| Formula | Case | Functional | Remark | Result |
|---|---|---|---|---|
| oxygen vacancy near the a-SiO$_{2}$/β-Ga$_{2}$O$_{3}$($\bar{2}$01) interface | site 6.1 Å inside β-Ga$_{2}$O$_{3}$, measured from interface 1, coordinated by 4 Ga | HSE06 | one site in one model; not converged with the cell's size; this method missed its lab check | (+2/0) defect level above E$_{V}$ of β-Ga$_{2}$O$_{3}$ 3.30 eV; transition level below conduction band of β-Ga2O3 (+2/0) 0.89 eV; (+2/0) charge transition level above the VBM of amorphous SiO$_{2}$ 4.12 eV; separation between the amorphous SiO$_{2}$ conduction-band edge and the +2/0 trap level, E$_{C}$ − E$_{t}$ 3.35 eV |
| N on O's site with added H near the interface of amorphous Al2O3 on β-Ga2O3(-201) | β-Ga$_{2}$O$_{3}$, d = 5.9 Å from interface 1 | HISS | one site in one model; its depth differs with its charge; the same calculation in HSE06 missed its lab check | (+1/0) defect level above E$_{V}$ of β-Ga$_{2}$O$_{3}$ 1.91 eV |